Calculated properties

According to rMS-RPBEl, VIrNiSi$_{3}$ (vanadium iridium nickel silicide) (R3m) (remark: doubtful: it includes the strain energy of another functional's geometry) has a formation energy per atom of -0.43 eV per atom.
According to BLYP, the Nb-Pd-Pt compound Nb$_{2}$Pd$_{3}$Pt$_{3}$ (Pmmm) (m/n superlattice, m = 1, n = 1) (remark: doubtful: it includes the strain energy of another functional's geometry) has a formation energy per atom of -0.49 eV per atom.
At the r²SCAN level, Heusler SnCo$_{2}$Mn shows an average DOS within approximately ±0.4 eV of the Fermi level of 0.550 states/eV per atom, a spin polarization ratio near the Fermi energy of -1.01 % and a largest single-site spin moment (m$_{max}$) of 3.465 μ_B. Experimentally, SnCo2Mn (Fm-3m) has an ordered moment of 4 μB (L2_1, for Mn).
At the GGA-PBEsol level, ZnCdGa2O5 (R3m) (1 + 1 superlattice) shows a volume per atom of 11.7 A^3/atom.
At the r²SCAN+rVV10 level, a sheet of PbAt2 (two layers, turned 180°, At over At) shows a bilayer binding energy of 0.120 J m-2.
At the r²SCAN+D3(BJ) level, VTe$_{2}$ (vanadium telluride) (P-3m1) shows a formation energy per atom of -0.42 eV per atom.
At the HSE level, the Au-Cu-Ag-In compound Au$_{8}$CuAgIn$_{2}$ (Pmmm) (m/n superlattice, m = 1, n = 1) shows an average DOS within approximately ±0.4 eV of the Fermi level of 0.255 states/eV per atom.
At the r²SCAN level, Al$_{2}$Ni$_{4}$IrRuC (P4mm) (m/n superlattice, m = 1, n = 1) shows a formation energy per atom of -0.34 eV per atom.
At the r²SCAN level, the Ag-Cu-Ni-In compound Ag$_{2}$CuNiIn$_{4}$ (P-6m2) (m/n superlattice, m = 2, n = 2) shows a volume per atom of 18.8 A^3/atom.
According to r²SCAN, RbBaP (rubidium barium phosphide) (F-43m) has an electron band mass of 0.27 m_0.
At the HSE level, hcp Al (P6$_{3}$/mmc) shows a K$_{0}$ of 79 GPa. In the lab, Al (Fm-3m) shows a bulk modulus of 72.2 GPa (isothermal).
At the mBEEF level, LiEuTeF (P4/nmm) shows a net magnetic moment μ of 1.75 μB/atom.
At the r²SCAN level, ordered SnPbS$_{0.5}$Se$_{0.5}$Te (R3m) (m/n superlattice, m = 2, n = 2) shows an electron band mass of 0.17 m_0.
At the GGA-PBEsol level, the Sr-Co-Ga compound SrCo$_{2}$Ga (Pmmn) (remark: doubtful: the average over energy may be far from the value at the Fermi level itself, and can even change the other way) shows an average DOS within approximately ±0.4 eV of the Fermi level of 0.818 states/eV per atom.
At the PET-MAD-S 1.6 (machine-learned potential) level, Hf3Zr3Ge2N (P-31m) (2 + 2 superlattice) shows a Voigt–Reuss–Hill shear modulus of 48.61 GPa, an isotropic Young's modulus in the Voigt–Reuss–Hill (VRH) scheme of 126.3 GPa, an elastic stiffness constant C$_{11}$ of 169.2 GPa, an elastic stiffness constant C$_{12}$ of 58.83 GPa, an elastic stiffness constant C$_{13}$ of 70.72 GPa and an elastic stiffness constant C$_{33}$ of 212.8 GPa.
At the GGA-PBEsol level, Cu3Au-type PbPt$_{3}$ shows a formation energy per atom of -0.08 eV per atom.